melt-quenched amorphous InGaZnO₄ (quench rate 3 K/ps), O atom (of a hydroxyl; neighbours Ga at 1.87 Å (which has 4 O), Zn at 2.00 Å (4 O); H at 0.989 Å; 0.99 Å from the defect) at interstitial H (charge +1; as a hydroxyl; nearest metals Ga at 2.3 Å, Zn at 2.4 Å, Zn at 2.5 Å, Ga at 2.6 Å and Zn at 3.2 Å), 1 eV broadening, energy scale calibrated to ZnO's measured peak
functional: LAK with a full core hole on r2SCAN geometries
remark: not checked against measurements; a learned potential made the glass
O K-edge σ_abs at peak 1 of 3: 1.17 Mb
peak absorption cross section at the oxygen K edge (2nd peak out of 3): 1.17 Mb
σ_abs at the 3rd of 3 O K-edge peaks: 0.41 Mb